First-principles data

Task: estimate the r2SCAN+rVV10 result for Sr5Si2P6 (Pbam, orthorhombic) (600 K).
Answer: lattice thermal conductivity 1.7 W m⁻¹ K⁻¹, lattice thermal conductivity without isotope scattering 1.7 W m⁻¹ K⁻¹, κph with boundary scattering for 100 nm grains 1.4 W m⁻¹ K⁻¹, lattice thermal diffusivity 1.0 mm²/s, constant-volume heat capacity 1.64 MJ/(m³ K) and heat-capacity-weighted anharmonic linewidth (% of frequency) 3.3

Task: estimate the DFT (r2SCAN) result for Cu2ZnTiS4 (I-42m, tetragonal) (300 K).
Answer: a-axis phonon thermal conductivity κph 6.6 W m⁻¹ K⁻¹, lattice thermal conductivity along the b axis 6.6 W m⁻¹ K⁻¹ and c-axis phonon thermal conductivity kph 5.5 W m⁻¹ K⁻¹